a-GeS2, reaction Ge-S + HF → Ge-F + H-S of one molecule with one Ge-S bond, at one 2.23 Å bond picked as typical, with the attacked Ge bonded to 4 S, and the leaving S to 2 Ge at an angle of 109° to the bond, in the product
functional: r2SCAN+rVV10
remark: a learned potential made the glass
leaving-group distance d(Ge–S_lg) at the attacked Ge: 3.04 angstrom
r(Ge_attacked–F_molecule): 1.76 angstrom
distance of the transferred hydrogen atom from the molecule's fluorine atom: 3.91 angstrom
internuclear distance r from the migrating H to the leaving-group S: 1.35 angstrom

F_O in a-InGaZnO4 (cooling rate 270 K/ps), charge +1, as a fluoride ion, with F bonded to Ga at 1.96 Å, Zn at 2.24 Å, In at 2.29 Å
functional: r²SCAN
remark: a learned potential made the glass
highest local vibrational mode frequency of the defect (harmonic, frozen host): 360 cm^-1
atoms-in-molecules (AIM) charge on that fluorine atom: -0.79 e

amorphous Ga-Zn oxide (Ga:Zn = 1:1), O atom (neighbours Ga at 1.84 Å (which has 3 O), Ga at 1.93 Å (5 O), Ga at 1.97 Å (4 O); 1.97 Å from the defect) at an O vacancy holding one H (charge 0; as H on metal; the missing O was bonded to 3 Ga; nearest metals Ga at 1.8 Å, Ga at 1.9 Å, Ga at 2.3 Å, Zn at 3.1 Å and Zn at 3.2 Å)
functional: r²SCAN
remark: a learned potential made the glass; this form is never the stable one in HSE06
s-projected atomic spin population (PAW sphere): 0.010 electrons
on-site p spin magnetisation within the PAW radius: 0.131 electrons

wurtzite AlN containing 33.3 at.% scandium relative to total cations, (0001) film at +2% biaxial strain, one quasi-random Al32Sc16N48 cell, uniform polarization reversal through the layered hexagonal structure
functional: r²SCAN
½ΔP on switching, c-axis component: 96.8 μC/cm2

a-HfO2, reaction Hf-O + HF → Hf-F + H-O of one molecule with one Hf-O bond, at one 2.25 Å bond picked as typical, with the attacked Hf bonded to 7 O, and the leaving O to 4 Hf at angles of 94°, 102° and 125° to the bond
functional: r2SCAN on r2SCAN+rVV10 geometries
remark: the same calculation in r2SCAN+rVV10 missed its lab check on reaction energies; a learned potential made the glass; other bonds change too; the search is unsure in glasses with a metal; the molecule splits at another bond first
reaction energy relative to the gas-phase molecule and the pristine glass (negative = exothermic): -0.20 eV

clean molybdenum (110) surface, benzaldehyde adsorbed, 1.12 nm² cell
functional: optB88-vdW//r2SCAN+rVV10
remark: not checked against measurements
adsorption energy for molecular (undissociated) adsorption, negative if favourable: -3.94 eV

sublimation Zn2(S2CNEt2)2(Et)2(s) → Zn2(S2CNEt2)2(Et)2(g), molecular crystal, space group P21/c, 2 formula units per primitive cell
functional: rev-vdW-DF2
remark: this method missed its lab check on differences between like compounds; probably too high, as the crystal has no thermal expansion or disorder
solid-to-vapor entropy change at 1 bar and 298 K: 262 J/(mol K)

clean (100) surface of TiN, bis(ethylcyclopentadienyl)ruthenium adsorbed on a full inhibitor layer of bis(dimethylamino)dimethylsilane (bound by SiMe2(NMe2)2 → SiC4H12N* + C2H6N*; 1.1 per nm²), 1.78 nm² cell
functional: optB88-vdW//r2SCAN+rVV10
remark: not checked against measurements
adsorption energy for molecular (undissociated) adsorption, negative if favourable: -0.91 eV

aluminum nitride, phosphorus dopant on an aluminum site (P_{Al}), in its lowest form at each charge
functional: r²SCAN
remark: not checked against measurements
(0/2+) thermodynamic transition level above the valence band edge: 3.41 eV
d(E_T − E_V)/dp, +2/0 level: 24 meV/GPa
shift per unit pressure of the (+2/0) trap depth measured from the conduction band edge, E_C − E_T: 18 meV/GPa

a-HfSiO4, reaction Hf-O + H2O → Hf-OH + H-O of one molecule with one Hf-O bond, at one 2.07 Å bond picked as typical, with the attacked Hf bonded to 6 O, and the leaving O to 3 Hf at angles of 98° and 138° to the bond
functional: PBE0-D3(BJ) on r2SCAN+rVV10 geometries
remark: barely checked against measurements; a learned potential made the glass; other bonds change too; probably about 0.2 eV too low, to judge by coupled cluster on molecules; the search is unsure in glasses with a metal; includes the molecule's move from another atom, where it may react more easily; the attacked bond doesn't fully break
barrier to reaction from the molecule's energetically most favourable state beside the bond: 1.41 eV

gas-phase dissociative electron attachment e⁻ + SnMe2I2 → SnMe2I + I⁻
functional: PBE0-D3(BJ)//ωB97X-D3(BJ)
remark: not checked against measurements
thermodynamic threshold energy at 0 K: -0.15 eV

monoclinic (P21/c) Hf0.5Zr0.5O2 with Gd on 12.5% of the cation sites, Ge on 6.25% of the cation sites and compensating vacancies on 3.12% of the O sites, stress-free, one quasi-random Hf13Zr13Gd4Ge2O62 cell
functional: DFT-LDA
remark: not checked against measurements
total energy relative to the ferroelectric orthorhombic phase (Pca21): -14.3 meV per formula unit